Calculated properties

[r2SCAN + SOC] BaAgPS4 in I-4: valence-band spin splitting = 29 meV, spin-splitting energy ΔE (CB) = 9 meV
[r²SCAN] Sc3Zn3Zr2 in Immm: mean Bader atomic volume of scandium = 12.7 Å3, mean Bader atomic volume of zirconium = 23.5 Å3, mean Bader atomic volume of zinc = 24.4 Å3
[r2SCAN+rVV10] K3TaSe2S2 in Fmm2: ΔHf = -1.39 eV atom⁻¹
[r2SCAN+U+rVV10 shifted to the HSE06 gap] KPbTiCl6 in Cc: photon energy hν at the 1 per micron onset of direct absorption = 2.82 eV, theoretical absorption threshold measured from the band-gap energy = 0.09 eV, photon energy hν at the 10 per micron onset of direct absorption = 4.60 eV, α_direct at λ = 589 nm = 0.00 per μm, ideal PCE at 0.5 μm absorber thickness (direct transitions only) = 2.7 %
[r²SCAN] CuGd2RbS3Se in Cmcm, 155Gd nuclear gamma resonance (NGR) spectrum: gadolinium isomer shift δIS (rel. to source in SmPd3 matrix) = 0.56 mm/s, gadolinium nuclear quadrupole coupling e²Qq = 1.39 mm/s, gadolinium electric field gradient (Vzz) = 3.15 ×10²¹ V/m², asymmetry parameter η of the Gd EFG tensor = 0.23
[r2SCAN shifted to the HSE06 gap] Ca3PuHf2N6 in C2/m: static index of refraction (electronic only) = 2.87, optical dielectric constant = 8.25, RI at 589 nm = 3.13, long-wavelength Δn = 0.535, Δn at 589 nm = 0.756, photon energy hν at the 1 per micron onset of direct absorption = 1.44 eV
[r²SCAN] NbVNiPt in Pmmm: ε2 at 0.5 eV excluding the intraband (Drude) term = 49, ε2 at 0.75 eV excluding the intraband (Drude) term = 47, ε2 at 1 eV excluding the intraband (Drude) term = 48, ε2 at 1.25 eV excluding the intraband (Drude) term = 50, ε2 at 1.5 eV excluding the intraband (Drude) term = 38, ε2 at 2 eV excluding the intraband (Drude) term = 28
[r²SCAN] LaSc2Y9 in P4/mmm: atomic volume = 32.4 A^3/atom